When InP (indium phosphide) in F-43m (tensile axis ∥ [211], all other σij = 0) is calculated with r2SCAN meta-GGA, the bond distance r_In–P (bond with the largest elongation, ε_tensile = 12.5%) is 2.727 angstrom, the bond distance r_In–P (bond with the largest elongation, ε_tensile = 15%) is 2.781 angstrom, the bond distance r_In–P (bond with the largest elongation, ε_tensile = 17.5%) is 2.846 angstrom, the bond distance r_In–P (bond with the largest elongation, ε_tensile = 20%) is 2.935 angstrom, the bond distance r_In–P (bond with the largest elongation, ε_tensile = 21.2%) is 2.979 angstrom and the bond distance r_In–P (bond with the largest elongation, ε_tensile = 22.5%) is 3.056 angstrom.